Calculated properties

According to ωB97M-V//PBE0-D3(BJ), the gas-phase reaction CuH → Cu + H (remark: not checked against measurements) has a BDE at 298 K of 274.6 kJ mol⁻¹, a ΔG_rxn at 298 K and 1 bar of 249 kJ mol⁻¹, a ΔG_rxn at 500 K and 1 bar of 232 kJ mol⁻¹ and a ΔG_rxn at 700 K and 1 bar of 213 kJ mol⁻¹. According to HSE06 on r²SCAN geometries, InP (indium monophosphide) in F-43m (fully relaxed (111)[-1-12] shear deformation) (remark: past the first instability in r2SCAN; on a coarse k-mesh that may miss the band edges) has a bandgap at the r2SCAN peak stress of 0.00 eV. According to DFT-LDA, monoclinic (P21/c) HfO2 with Mo on 6.25% of the cation sites and compensating vacancies on 3.12% of the cation sites (stress-free, one quasi-random Hf29Mo2O64 cell) (remark: not checked against measurements) has an energy relative to the polar orthorhombic Pca2_1 phase of -51.8 meV per formula unit. According to r²SCAN+rVV10, lanthanum and niobium co-doped ZrO₂, monoclinic P21/c polymorph, 6.25% and 6.25% of cation sites respectively (in-plane lattice fixed to the polar phase's (001) plane at -2% biaxial strain, most stable orientation of this phase, one Zr₂₈La₂Nb₂O₆₄ special quasirandom structure) has a CN_eff(O) of 3.2 and a mean bond length around O of 2.123 Å. At the transition-state theory on rev-vdW-DF2//r²SCAN+rVV10 level, the reaction O-H* + Hf(OiPr)4 → O-Hf(OiPr)3* + iPrOH (Hf(OiPr)4 = tetraisopropoxohafnium) on Cu₂O(100) with 5.6 bridging OH per 100 Å² (model for the native oxide on copper) (surface cell area 1.43 nm², p = 10 Pa) (remark: this method missed its lab check on sticking probabilities; crowded by its periodic images; includes a rearrangement of the surface) shows a log₁₀ of the net reaction rate per surface site (s⁻¹) at 150 °C, side reactions ignored of 4.1, a log₁₀ of the net reaction rate per surface site (s⁻¹) at 250 °C, side reactions ignored of 4.1, a log₁₀ of the net reaction rate per surface site (s⁻¹) at 350 °C, side reactions ignored of 4.0 and a log₁₀ of the net reaction rate per surface site (s⁻¹) at 450 °C, side reactions ignored of 3.8. At the r2SCAN meta-GGA level, the O-doped asymmetric (10 -6 -4 1)/(8 -6 -2 -9) grain boundary (70°) in hcp Ru (lowest-lying configuration found, 3.97 solute atoms nm⁻²) (remark: the solute changed the boundary's structure; a lower structure may exist) shows a shortest O–Ru interatomic distance of 1.98 Å, an average Bader charge of the oxygen solutes of -0.98 e and a mean Voronoi cell volume of solute O of 11.9 Å^3. According to dielectric-dependent range-separated hybrid r²SCAN, S_Se substitutional impurity in unsupported 2D penta-PdSe₂ (remark: such values missed their lab check) has a charge-state transition level (0/-) referenced to the VBM of 2.94 eV, a charge-state transition level (0/-) under the CBM of -0.14 eV and a vacuum-referenced (0/-1) charge transition level of -3.36 eV. At the transition-state theory on optB88-vdW//r²SCAN+rVV10 level, the reaction Hf(NMe2)4 → C8H23HfN4* + H* (by C-H scission; Hf(NMe2)4 = tetrakis(dimethylamido)hafnium) at a full inhibitor layer of CF3COOH (bound by CF3COOH → C2OF3* + O* + ½ H2; 3.4 per nm²), less one molecule per cell, on bare W(110) (1.48 nm² cell, gas at 10 Pa) (remark: not checked against measurements; with estimated vibrations) shows a log10 of the reactive sticking coefficient at 250 °C of 0.0. According to r²SCAN+rVV10, zinc blende Al0.67Sc0.33N with La on 8.33% of the cation sites (stress-free, one quasi-random Al28Sc16La4N48 cell) has a CN_eff(N) of 3.6 and a mean bond length around N of 1.973 Å. According to DD-RSH-CAM, a Ta interstitial defect in 4H-carborundum (remark: a lower state may be missing; this method missed its lab check on levels) has an emission bandwidth at 300 K for hole capture by a center of charge +1 of 0.41 eV. According to PBE0-D3(BJ)//ωB97X-D3(BJ), the gas-phase dissociative electron attachment e⁻ + GaH3(SMe2) → GaH2(SMe2)⁻ (as loosely held pieces) + H (remark: not checked against measurements) has a thermochemical threshold at 0 K of 2.62 eV. At the RPBE-D3//r²SCAN+rVV10 level, AlCl3 adsorbed on fluorinated rutile GeO2(110), with 5.6 terminal F and 5.6 bridging F per nm² (coverage 0.93 per nm², reacted: split into AlFCl2 (with F from the surface, on F) and Cl (on Ge), 1 Al-Cl bond opened) (remark: not checked against measurements; depends on the slab's thickness; counts from the monomer, though the vapour can be largely dimers; other products may be lower) shows a reactive chemisorption energy, gas-phase reference (negative = exothermic) of -0.78 eV. According to RPBE//rev-vdW-DF2, AlCl/Co(0001) (remark: the same calculation in rev-vdW-DF2 missed its lab check) has a surface binding energy of the adsorbate, Eb (negative if bound) of -2.24 eV and a ΔEf (vs. Al(s), HCl(g), H₂(g)) of -1.90 eV. At the r2SCAN meta-GGA level, the 13 O atoms (those within 4 Å of the defect) at an O vacancy (charge 0; the missing O was bonded to 1 In and 3 Ga; nearest metals Ga at 1.8 Å, Ga at 2.3 Å, Ga at 2.3 Å, In at 2.4 Å and Ga at 3.6 Å) in non-crystalline InGaZnO₄ (remark: not checked against measurements; a learned potential made the glass; it may ionize in a larger cell) shows a mean initial-state O 1s core-level shift (CLS) in binding energy vs. the same atoms without the defect of 0.08 eV. According to LDA on r²SCAN geometries, the extrinsic stacking fault (ESF) on (111) in CdS (cadmium monosulfide) in F-43m has a fault-induced potential step ΔV (electron potential energy), crossing towards the cation face of 0.059 eV. At the dielectric-dependent range-separated hybrid r²SCAN level, C_O defect in a free-standing SnO monolayer (remark: such values missed their lab check) shows a charge-state transition level (0/-) referenced to the VBM of 2.50 eV, a charge-state transition level (0/-) under the CBM of 3.12 eV, a vacuum-referenced (0/-1) charge transition level of -4.55 eV, a charge-state transition level (-/2-) referenced to the VBM of 3.85 eV, a charge-state transition level (-/2-) under the CBM of 1.77 eV and a vacuum-referenced (-1/-2) charge transition level of -3.20 eV. According to r2SCAN meta-GGA, an O atom (bonded to 3 Ga; to 4 Ga without the defect; 2.45 Å from the defect) at an O vacancy holding one H (charge -1; as H on metal; the missing O was bonded to 4 Ga; nearest metals Ga at 1.2 Å, Ga at 1.5 Å, Ga at 3.2 Å, Ga at 3.4 Å and Ga at 3.4 Å) in non-crystalline Ga₂O₃ (remark: not checked against measurements; a learned potential made the glass; metals trap two of the electrons, and in HSE06 such forms are almost never as stable as charge +1; without the cell's charged background, about 0.2 eV higher per unit of positive charge; with the core hole its sign may differ) has an initial-state O 1s core-level shift (CLS) from the mean O binding energy in the defect-free film of -0.52 eV and an initial-state contribution to the O 1s binding energy shift, referenced to the same atom with no defect present of -0.58 eV. According to ωB97M(2) with measured sublimation enthalpies, the reaction MoH2Cp2(g) + 2 CH3CH(CH3)OH(g) → Mo(s) + 2 cyclo[CH2CH2CH2CHCH](g) + 2 CH3C(CH3)O(g) (remark: the same calculation in ωB97M-V missed its lab check) has a ΔH(298 K) of reaction of -0.70 eV. At the HSE06 hybrid DFT level, V_O near the GeO₂/Ge(001) interface (1.9 Å into the amorphous GeO2 from interface 1, total charge 0, reaction: Ge-Ge + H2 → Ge-H + H-Ge) (remark: one path at one site in one model; may include a change elsewhere in the stack; not checked against measurements) shows an energy of the initial state with respect to the neutral site plus free H₂ of 0.23 eV, a TS energy referenced to the separated reactants, neutral site and gas-phase H₂ of 2.52 eV and a ΔEFS vs. neutral site + H₂(g) of 0.66 eV. According to optB88-vdW//rev-vdW-DF2, *AlH(CH₃)₂F → *Al(CH₃)₂F + *H on RuAl(100) (Al-terminated) (remark: this method puts whole depositions too far uphill) has a ΔE_rxn (species adsorbed separately) of 0.27 eV. According to r2SCAN meta-GGA, wurtzite AlN with In on 16.7% of the cation sites ((0001) film at 0% biaxial strain, one quasi-random Al40In8N48 cell, single domain) (remark: the same calculation in r2SCAN+rVV10 missed its lab check) has a d33,f along the film normal of 3.68 pm/V. At the scalar-relativistic CCSD(T) level, an isolated Ar⁰–Ru⁰ atom pair (different orbitals for different spins, lowest state found) (remark: less sure, as one determinant describes the pair poorly; unlike r2SCAN's) shows a number of excess majority-spin electrons at a distance of 2.2 Å of 2. According to binary-encounter-Bethe (BEB) theory on Hartree-Fock orbitals with an ωB97M-V threshold, gaseous AlCl2(OiPr) (name: dichloro(isopropoxo)aluminium) (remark: not checked against measurements) has a maximum of the total ionization cross section σ_ion(E) for electron collisions of 17.3 Å² and an electron impact energy at maximum σ_ion of 76 eV. At the TASK on r²SCAN geometries level, Fd-3m Ge_(1−x)P_x with x = 0.781% (3.4×10²⁰ substitutional P atoms per cm³) (non-SOC calculation, ordered array of neutral impurities, host at its undoped r2SCAN lattice constants, conduction band edge defined at L) (remark: the same calculation in HSE06 missed its lab check; the sampled k-points may miss some valleys) shows an optical band gap widening (undoped host, same electron concentration, jellium background) of 0.370 eV, an optical effective mass for the same electron doping modelled by a uniform neutralising background instead of dopants of 0.149 m_e and a bare plasma frequency ωp of the dopant-free host with equally many electrons in jellium of 1.78 eV. According to RPBE on rescaled rev-vdW-DF2 geometries, Ag in place of one Co atom 0.9 Å below the Co/Si-terminated CoSi(100) surface (Ag relaxes off the site) (remark: the same calculation in rev-vdW-DF2 missed its lab check on pure metals; the clean slab may be magnetic) has an Ag-for-Co substitutional energy E_subst (reference states: pure solid Ag, pure ferromagnetic solid Co) of 1.18 eV. At the r2SCAN meta-GGA level, Si at the coincidence interface of Rh(111) with Si-terminated 3C-SiC(111) (one impurity atom per 0.75 nm², near-coincidence match of 4:3 surface cells, in-plane rotation 30°, misfit accommodated by straining SiC 0.7% and 0.7%) (remark: not checked against measurements; an idealized interface, with no sites tried inside the SiC; the conductor would break within itself first; includes a transfer of charge that parted faces wouldn't have) shows a free-surface segregation energy of a substitutional solute in bulk rhodium, segregated to the SiC fracture surface (negative if bound) of 0.45 eV. At the r²SCAN+rVV10 with HSE06 band edges level, an As atom occupying a Zn lattice site in zinc blende ZnTe (remark: a charge may not be stable; a further charge may be stable) shows a lowest stable charge state q of -3 e. According to ωB97M-V//PBE0-D3(BJ), gaseous RhF5 has an energy of the broken-symmetry singlet relative to the triplet of 25.0 kJ/mol and an energy of the quintet relative to the triplet of 48.8 kJ/mol. At the r2SCAN meta-GGA level, an In atom (bonded to 5 O at 2.02 to 2.33 Å) in a-In–Ga–Zn–O with cation ratio In:Ga:Zn = 1:3:2 (undefected host, quenched structure no. 1) (remark: such values missed their lab check, which had only other elements; a learned potential made the glass) shows a ¹¹⁵In nuclear quadrupole coupling constant (C_Q) of -322 MHz and an asymmetry ηQ of the quadrupole coupling tensor of 0.33. According to PBEsol + transition-state theory with r²SCAN vibrations, Zr_Si-V_Si pair in Zr₂Si (dizirconium silicide) in I4/mcm (remark: the same calculation in r2SCAN missed its lab check on diffusion in compounds; a lower path may exist) has a log₁₀(Dd / cm² s⁻¹) of the defect itself at 300 °C, perpendicular to the c axis of -45.5. At the r²SCAN on r²SCAN+rVV10 geometries level, a surface Si atom (bonded to 3 O, and to C of the adsorbate; 1.2 Å below the adsorbate-free surface's top heavy atom) beside reacted C2H2 (inserted into a surface Si-O bond) on amorphous SiO₂ with 4.1 OH groups/nm² (surface coverage 0.69 nm⁻²) (remark: one small patch, and a learned potential made the glass; the surface is metastable, as it has a lower form; other products may be lower) shows a net Bader charge of the silicon atom in the ground state of 3.13 e and a net Bader charge of the core-ionized silicon atom, core-hole charge included of 3.08 e. At the binary-encounter-Bethe (BEB) theory on Hartree-Fock orbitals with an ωB97M-V threshold level, gaseous WOCl4(OH2) (name: aquatetrachlorooxotungsten) (remark: not checked against measurements; Hartree-Fock's electronic state may differ from DFT's) shows a total ionisation cross section σ_ion for 100 eV electrons of 18.3 Å², a total ionisation cross section σ_ion for 200 eV electrons of 14.7 Å², a total ionisation cross section σ_ion for 500 eV electrons of 8.76 Å² and a total ionisation cross section σ_ion for 1000 eV electrons of 5.34 Å².